First-principles data

[r2SCAN meta-GGA] MgTiZn2 in P4/mmm: logarithmic volume derivative of the magnetic moment = 8.28, inverse volume compressibility = 87.9 GPa